formula, symmetry, system, method, remark, result
platinum (Pt), Fm-3m, "(111) ISF, 3% out-of-plane compression, with work against the resulting constant stress counted in the energy", PBEsol on r2SCAN geometries, not checked against measurements, fault energy per unit area 407 mJ/m²
boron monoarsenide (BAs), F-43m, "APB on (110), slid off the ideal structure parallel to the fault plane, biaxially compressed by 2% in that plane", r²SCAN, not checked against measurements, fault energy per unit area 351 mJ/m²
gallium mononitride (GaN), P6_3mc, T2-type planar fault (I3) lying on (0001), LDA on r2SCAN geometries, not checked against measurements, fault energy per unit area 37.5 mJ/m²
gallium monophosphide (GaP), F-43m, "(111) coherent twin boundary, rotation-type twin", r2SCAN with an RPA correction, not checked against measurements, fault energy per unit area 19.6 mJ/m²
SiC, F-43m, extrinsic stacking fault on (111), LDA on r2SCAN geometries, not checked against measurements, fault energy per unit area -21.9 mJ/m²
aluminium nitride (AlN), P6_3mc, "I1 stacking fault on (0001), 2% biaxial compressive strain in the plane", HSE06 on r2SCAN geometries, not checked against measurements, fault energy per unit area 86.1 mJ/m²
ZnSe, F-43m, "antiphase boundary on (110), after sliding sideways from the ideal structure, with 2×10²⁰ free holes per cm³", r²SCAN, not checked against measurements, fault energy per unit area 1873 mJ/m²
beryllium monoxide (BeO), P6_3mc, "(0001) intrinsic stacking fault with ...ABABCACA... stacking, 3% out-of-plane compression, with work against the resulting constant stress counted in the energy", PBEsol on r2SCAN geometries, not checked against measurements, fault energy per unit area 95.4 mJ/m²
Au, Fm-3m, "intrinsic stacking fault on (111), under 3% compressive strain along the plane's normal, counting the work against that constant stress", LDA on r2SCAN geometries, not checked against measurements, fault energy per unit area 59.3 mJ/m²
gallium(III) antimonide (GaSb), F-43m, "(111) ISF, at a hole carrier density nh of 10×10^20 cm^-3", HSE06 on r2SCAN geometries, not checked against measurements; the cell has little or no gap, fault energy per unit area 39.6 mJ/m²
I2 stacking fault on (0001) in a random wurtzite Al0.667In0.333N alloy, -, in the absence of segregation, PBEsol on r2SCAN geometries, the same calculation in r2SCAN missed its lab check; one plane may not have kept its fault, SFE 93.0 mJ/m²
(0001) intrinsic I2 fault in a disordered hcp Ru0.833Ta0.167 solid solution, -, in the absence of segregation, PBEsol on r2SCAN geometries, the same calculation in r2SCAN missed its lab check, SFE 357 mJ/m²